Na in Im-3m was studied in r2SCAN+SOC (remark: doubtful: the k-mesh, or the interpolation on it, may be too coarse), where its mean density of states in a window of roughly ±0.4 eV centred on E_F equals 0.516 states/eV per atom.

The Ti(Zr) defect in YZr2Ga9 in P4/mmm (1 of 4 replaced) was studied in r2SCAN+D3(BJ), where its mean density of states in a window of roughly ±0.4 eV centred on E_F equals 0.372 states/eV per atom.

Within HISS+SOC, the (100) face of Ti2Pt2Pd in P4/mbm (t_film = 7.3 Å) (remark: doubtful: it includes the strain energy of another functional's geometry) is found to have a surface formation energy of 2.50 J/m².

The (100) face of LaNiCuAl2 in P4/nmm (t_film = 8.4 Å) was studied in optB86b-vdW (remark: doubtful: it includes the strain energy of another functional's geometry), where its surface formation energy equals 1.42 J/m².

Mn6Fe5Ge in Cmmm was studied in GGA-PBEsol, where its cell volume per atom equals 10.9 Å³ per atom.

Within GGA-PBEsol, the S(O) defect in CaLa2O4 in Fd-3m (1 of 32 replaced) is found to have a ΔE_sub of 2.27 eV.

The Zn(Si) defect in NiSi in Pmmn (1 of 16 replaced) was studied in r²SCAN (remark: doubtful: the k-mesh, or the interpolation on it, may be too coarse), where its a-axis lattice constant equals 3.005 Å and its b lattice parameter equals 3.226 Å.

The Sb(Se) defect (site 1 of 3) in ordered InSe0.75S0.25 in Imm2 (1 of 12 replaced) was studied in r2SCAN+D3(BJ), where its a-axis lattice constant equals 4.017 Å, its b lattice parameter equals 33.26 Å, its c lattice constant equals 6.959 Å, its average nearest-neighbor distance at the 3-coordinate dopant site equals 2.763 Å and its relative variation of the volume per atom equals 0.919 %.

Within GGA-PBEsol, the Mg(Na) defect (site 3 of 3) in Na5NpO6 in C2/m (1 of 15 replaced) is found to have an a-axis lattice constant of 5.715 Å, a b lattice parameter of 9.844 Å, a c lattice constant of 5.743 Å, an average nearest-neighbor distance at the 6-coordinate dopant site of 2.175 Å and a relative variation of the volume per atom of -2.051 %.

Within HISS+SOC, the (100) face of CaPtH4 in Immm (t_film = 7.7 Å) is found to have a theoretical minimum direct band gap of 2.870 eV.

The (100) face of SrRhNiGa2 in I-4m2 (t_film = 4.1 Å) was studied in vdW-DF3-opt2 (remark: doubtful: it includes the strain energy of another functional's geometry), where its surface formation energy equals 1.23 J/m².

The Ga(Zn) defect in BaSr4Zn in P4/mmm (1 of 4 replaced) was studied in GGA-PBEsol, where its mean density of states in a window of roughly ±0.4 eV centred on E_F equals 1.207 states/eV per atom.